An O atom (bonded to 2 In and 2 Zn; 3.41 Å from the defect) at interstitial H (charge +1; as a hydroxyl; nearest metals Zn at 2.4 Å, In at 2.6 Å, In at 2.7 Å, Zn at 2.9 Å and Zn at 3.0 Å) in amorphous InGaZnO₄ cooled from the melt at 3 K/ps was studied in r²SCAN (remark: such values missed their lab check; a learned potential made the glass), where its quadrupole coupling C_Q of ¹⁷O equals 1.90 MHz and its field-gradient asymmetry η equals 0.58.